Computed values

Sn-119 Moessbauer spectrometry of LiCrSnF₆ (space group #149) was studied in r2SCAN, where its Sn isomer shift relative to CaSnO₃ or SnO₂ equals 4.63 mm/s, its quadrupole splitting ΔE_Q of Sn equals 0.27 mm/s, its tin electric field gradient (V_zz) equals -3.22 ×10²¹ V/m² and its η_Q(Sn) equals 0.00.
Within r2SCAN+rVV10, the 119Sn Mössbauer spectrum of Cs4Mn3SnBr12 (space group Im-3m) is found to have a Sn isomer shift relative to CaSnO₃ or SnO₂ of 4.15 mm/s and a quadrupole splitting ΔE_Q of Sn of 0.00 mm/s.